{"compound": "amorphous InGaZnO4 quenched at 3 K/ps", "system": "In atom (bonded to 6 O; 2.91 Å from the defect) at interstitial H (charge -1; as a hydroxyl; nearest metals Ga at 2.4 Å, In at 2.7 Å, Ga at 2.7 Å, In at 2.9 Å and Ga at 3.2 Å)", "method": "HSE06 on r2SCAN geometries", "remark": "such values missed their lab check, which had only other elements; a learned potential made the glass; it may ionize in a larger cell; metals trap two of the electrons, and in HSE06 such forms are almost never as stable as charge +1", "¹¹⁵In quadrupole coupling C_Q (eQV_zz/h) [MHz]": 171}